DFT results

crystal & case & functional & remark & ε_vert(+2→+1) − E_VBM(Al0.25Ga0.75N) [eV] & relaxation energy after the vertical transition from charge +2 to +1 [eV] & ΔQ (+2/+1) [amu^½ Å] \\
\hline
N vacancy near the interface of a Si3N4 layer on the polar faces of Al0.25Ga0.75N & 1.4 Å deep in Al0.25Ga0.75N, measured from interface 1 (metal-polar (0001) face of Al0.25Ga0.75N against Si3N4), 4 Ga neighbours & HSE06 & one site in one model; a metastable level; this method missed its lab check & 1.57 & 1.02 & 3.6 \\